Calculated properties

crystal  symmetry  system  method  remark  result
Bi$_2$SO$_6$  Cmce  -  HSE06  doubtful: the result may have an error that comes from the set-up or the analysis  onset of the high-absorption region (α ≥ 10/μm) 3.003 eV
BeCu$_2$GeS$_4$  Aem2  -  PBEsol  doubtful: it relaxed to a cell whose proportions differ from the given one's by over 8%  onset of the high-absorption region (α ≥ 10/μm) 1.653 eV; power reflection coefficient at 589 nm 30.52 %; refractive index at 589 nm 3.164; extinction coefficient κ (λ = 589 nm) 0.936; refractive index at 193 nm 2.600; extinction coefficient κ (λ = 193 nm) 1.710
CaHF  Pmmn  -  TASK  -  onset of the high-absorption region (α ≥ 10/μm) 6.004 eV; power reflection coefficient at 589 nm 4.762 %; refractive index at 589 nm 1.558; extinction coefficient κ (λ = 589 nm) 0.000; refractive index at 193 nm 2.068; extinction coefficient κ (λ = 193 nm) 0.426
Ca$_4$Al$_2$Ge$_2$AsP  Pm  in the unit cell of Sr$_4$Al$_2$Ge$_2$AsP  mTASK  -  onset of the high-absorption region (α ≥ 10/μm) 1.517 eV; power reflection coefficient at 589 nm 24.71 %; refractive index at 589 nm 2.770; refractive index at 193 nm 1.657; extinction coefficient κ (λ = 193 nm) 1.932